DFT results

compound; system; functional; remark; Bader charge on the attacked Ta atom [e]; atoms-in-molecules (AIM) net charge of the leaving oxygen [e]; QTAIM charge of the molecule's Cl atom [e]; Bader charge on the transferred H atom [e]
a-Ta2O5; reaction Ta-O + HCl → Ta-Cl + H-O of one molecule with one Ta-O bond, at one 1.89 Å bond picked for a low transition state, with the attacked Ta bonded to 5 O, and the leaving O to 2 Ta at an angle of 160° to the bond, in the product; r2SCAN+rVV10; "a learned potential made the glass; the attacked bond doesn't fully break"; 2.92; -1.26; -0.63; 0.65